Computed values

## Sn9Te74S17 glass (at.%)
r²SCAN+rVV10 results
remark: a learned potential made the glass; this method failed its lab check; its conductivities tend to be low
κAF at 600 K: 0.137 W/m·K

## (Al2O3)0.353(SiO2)0.529(P2O5)0.118 glass
r²SCAN with HSE06's shift results
remark: a learned potential made the glass
theoretical Tauc bandgap Eg: 6.589 eV
n (λ = 633 nm): 1.524

## Ge34Sb36Te30 glass (at.%)
r²SCAN+rVV10 results
remark: a learned potential made the glass
material density: 5.79 g/cm³

## Ge40Si13Se47 glass (at.%)
r²SCAN+rVV10 results
remark: a learned potential made the glass
material density: 4.373 g/cm³
Young's modulus E: 33.625 GPa
mean coordination number ⟨r⟩: 3.043
average bond length: 2.426 angstrom
ΔEf: -0.155 eV/atom